Q: What does r²SCAN+rVV10 give for one NH3 molecule in standard-density a-SiO₂ network prepared by the bond-switch technique (at one cell's bottleneck, in a ring of 7 Si and 7 O atoms, centred 2.23 Å from the nearest atom of the undisturbed glass, closest contact H to O 1.87 Å, at the transition state) (remark: the glass is a bond-switching model; a lower path may be missing)?
A: The harmonic vibrational frequency of the guest's highest mode with the glass atoms frozen is 3650 cm-1, the rigid-host harmonic frequency ω of guest mode 2 (in descending order of frequency) is 3600 cm-1, the 3rd highest guest harmonic frequency in the frozen-host approximation is 3490 cm-1, the rigid-host harmonic frequency ω of guest mode 4 (in descending order of frequency) is 1640 cm-1, the rigid-host harmonic frequency ω of guest mode 5 (in descending order of frequency) is 1640 cm-1 and the rigid-host harmonic frequency ω of guest mode 6 (in descending order of frequency) is 1160 cm-1.

Q: What does r²SCAN+rVV10 give for one CH4 molecule in a-C:H network whose H atomic fraction is 36% (represented by C₉₆H₅₄) (at one cell's bottleneck, in a ring of 17 C atoms, centred 1.57 Å from the nearest atom of the undisturbed glass, closest contact H to H 1.51 Å, at the transition state) (remark: the glass is a bond-switching model; a lower path may be missing)?
A: The rigid-host harmonic frequency ω of guest mode 13 (in descending order of frequency) is 230 cm-1 and the rigid-host harmonic frequency ω of guest mode 14 (in descending order of frequency) is 160 cm-1.

Task: estimate the r²SCAN+rVV10 result for one HCl molecule in hydrogenated a-SiC containing 42 atom % H (Si₄₀C₄₄H₆₀ supercell) (at one cell's bottleneck, in a ring of 9 Si and 9 C atoms, centred 1.59 Å from the nearest atom of the undisturbed glass, closest contact H to H 1.17 Å, at the transition state) (remark: the glass is a bond-switching model; for the intact gas, which may also react with the glass; a lower path may be missing).
Answer: harmonic vibrational frequency of the guest's highest mode with the glass atoms frozen 1870 cm-1, rigid-host harmonic frequency ω of guest mode 2 (in descending order of frequency) 930 cm-1, 3rd highest guest harmonic frequency in the frozen-host approximation 700 cm-1, rigid-host harmonic frequency ω of guest mode 4 (in descending order of frequency) 330 cm-1 and rigid-host harmonic frequency ω of guest mode 5 (in descending order of frequency) 230 cm-1

Task: estimate the r²SCAN+rVV10 result for one H2O molecule in amorphous SiBCN with 8% H (modelled as Si28B24N54C8H10) (at one cell's lowest site, centred 2.28 Å from the nearest atom of the undisturbed glass, closest contact O to Si 2.20 Å, at rest) (remark: the glass is a bond-switching model; for the intact gas, which may also react with the glass).
Answer: harmonic vibrational frequency of the guest's highest mode with the glass atoms frozen 3740 cm-1, rigid-host harmonic frequency ω of guest mode 2 (in descending order of frequency) 3640 cm-1, 3rd highest guest harmonic frequency in the frozen-host approximation 1600 cm-1, rigid-host harmonic frequency ω of guest mode 4 (in descending order of frequency) 610 cm-1, rigid-host harmonic frequency ω of guest mode 5 (in descending order of frequency) 500 cm-1 and rigid-host harmonic frequency ω of guest mode 6 (in descending order of frequency) 310 cm-1

Task: estimate the r²SCAN+rVV10 result for one H2 molecule in amorphous HfO2 (at one cell's bottleneck, in a ring of 5 Hf and 5 O atoms, centred 0.88 Å from the nearest atom of the undisturbed glass, closest contact H to O 1.74 Å, at the transition state) (remark: a learned potential made the glass; bonds of the glass change; for the intact gas, which may also react with the glass).
Answer: harmonic vibrational frequency of the guest's highest mode with the glass atoms frozen 3900 cm-1, rigid-host harmonic frequency ω of guest mode 2 (in descending order of frequency) 1440 cm-1, 3rd highest guest harmonic frequency in the frozen-host approximation 1030 cm-1, rigid-host harmonic frequency ω of guest mode 4 (in descending order of frequency) 630 cm-1 and rigid-host harmonic frequency ω of guest mode 5 (in descending order of frequency) 530 cm-1

Task: estimate the r²SCAN+rVV10 result for one CO molecule in hydrogenated amorphous silicon nitride (SiN:H) with 20% H (modelled as Si44N62H26) (at one cell's bottleneck, in a ring of 9 Si and 9 N atoms, centred 1.26 Å from the nearest atom of the undisturbed glass, closest contact O to H 2.07 Å, at the transition state) (remark: the glass is a bond-switching model; for the intact gas, which may also react with the glass).
Answer: harmonic vibrational frequency of the guest's highest mode with the glass atoms frozen 1980 cm-1, rigid-host harmonic frequency ω of guest mode 2 (in descending order of frequency) 430 cm-1, 3rd highest guest harmonic frequency in the frozen-host approximation 340 cm-1, rigid-host harmonic frequency ω of guest mode 4 (in descending order of frequency) 240 cm-1 and rigid-host harmonic frequency ω of guest mode 5 (in descending order of frequency) 220 cm-1

Q: What does r²SCAN+rVV10 give for one Ne atom in non-crystalline Si₄O₅N₂ (at one cell's bottleneck, in a ring of 6 Si, 3 N and 3 O atoms, centred 2.05 Å from the nearest atom of the undisturbed glass, closest contact Ne to O 2.38 Å, at the transition state) (remark: a learned potential made the glass; the top is approximate, as no saddle converged)?
A: The harmonic vibrational frequency of the guest's highest mode with the glass atoms frozen is 290 cm-1 and the rigid-host harmonic frequency ω of guest mode 2 (in descending order of frequency) is 180 cm-1.

Q: What does r²SCAN+rVV10 give for one Ne atom in phosphosilicate glass (PSG) with P:Si = 1:8 (Si₃₂P₄O₇₄ model) (at one cell's lowest site, centred 2.93 Å from the nearest atom of the undisturbed glass, closest contact Ne to O 2.94 Å, at rest) (remark: the glass is a bond-switching model)?
A: The harmonic vibrational frequency of the guest's highest mode with the glass atoms frozen is 90 cm-1, the rigid-host harmonic frequency ω of guest mode 2 (in descending order of frequency) is 60 cm-1 and the 3rd highest guest harmonic frequency in the frozen-host approximation is 30 cm-1.